Calculated properties

Bi2Sb2Te3 (space group R-3m), (11-20) surface, 8.7 Å film / hybrid DFT (HSE06) / calculated minimum direct band gap 0.585 eV
Zn2NI (space group Pnma, no. 62), (100) surface, 9.5 Å film / hybrid DFT (HSE06) / calculated minimum direct band gap 2.322 eV
NiAs-type PtSn (space group P6_3/mmc, no. 194), tin-site gold, 1 in 16 / AM05 / electronic density of states near the Fermi level (within about 0.4 eV) 0.362 states/eV per atom
WReS4, 2D sheet / DFT-PBEsol / workfunction 4.37 eV
BaCaZn4O6 (space group C2/m, no. 12) / MACE-MPA-0 (machine-learned potential) / bulk modulus K 117 GPa
Ga2BAs2Sb (space group Imm2, no. 44), (100) surface, 9.7 Å film / HSEsol+SOC / E_vac − E_CBM 4.13 eV
BaCaZnIn (space group F-43m, no. 216) / DFT (r2SCAN) / electronic density of states near the Fermi level (within about 0.2 eV) 0.695 states/eV per atom / mean Fermi velocity ⟨v_F⟩ 4.757 10⁵ m/s / G_Hill 16.02 GPa / modulus of elasticity (Hill average) 40.68 GPa / elastic modulus C11 43.50 GPa / elastic modulus C12 22.37 GPa
Sc2Zn2O5 (space group P-3m1, no. 164), (10-10) surface, 11.0 Å film / DFT (r2SCAN) / surface energy γ 1.31 J m⁻²
Sc2Ru4GaAl (space group P4/mmm, no. 123), neutral ruthenium antisite on the scandium site (site 1 of 2), 32-atom cell / DFT (r2SCAN) / average nearest-neighbor outward relaxation at the defect site -0.080 Å / maximum host-atom displacement 0.080 Å
zinc-blende GaN / hybrid DFT (HSE06) / lattice parameter a 4.498 Å; vs experiment: a = 4.531 Å (zincblende)
Ni8ZnSi2 (space group Immm, no. 71) / hybrid DFT (HSE06) / calculated band gap 0.00 eV
PdAuAgCu (space group P4mm, no. 99), gold-site zinc, 1 in 8 / PET-OMat-S (machine-learned potential) / substitution energy -0.21 eV